Simulation summary

formula  symmetry  case  functional  result
baddeleyite (zirconium oxide)  -  Y_Zr–F_O pair  DFT (r2SCAN)  lowest energy found relative to the nearest pair (charge 0, 3.61 Å apart) 0.26 eV; lowest energy found relative to the nearest pair (charge 0, 3.75 Å apart) 0.29 eV; lowest energy found relative to the nearest pair (charge 0, 3.96 Å apart) 0.26 eV; lowest energy found relative to the nearest pair (charge 0, 4.31 Å apart) 0.29 eV; lowest energy found relative to the nearest pair (charge 0, 4.57 Å apart) 0.28 eV; lowest energy found relative to the nearest pair (charge 0, 4.81 Å apart) 0.26 eV
wurtzite AlN  P63mc  B on Al's site next to Si on Al's site  DFT (r2SCAN)  lowest energy found relative to the nearest pair (charge +1, 4.37 Å apart) 0.01 eV
gallium(III) nitride  -  Ca_Ga–Ca_Ga pair  DFT (r2SCAN)  lowest energy found relative to the nearest pair (charge -2, 4.5 Å apart) -0.30 eV
monoclinic HfO2  P21/c  La on Hf's site next to Nb on Hf's site  DFT (r2SCAN)  lowest energy found relative to the nearest pair (charge 0, 4.54 Å apart) 0.25 eV
alpha-aluminium oxide  R-3c  Zn_Al–Ca_Al pair  DFT (r2SCAN)  lowest energy found relative to the nearest pair (charge -2, 3.85 Å apart) -0.22 eV
zinc(II) oxide  -  Ga_Zn–Ga_Zn pair  DFT (r2SCAN)  lowest energy found relative to the nearest pair (charge +2, 4.56 Å apart) -0.22 eV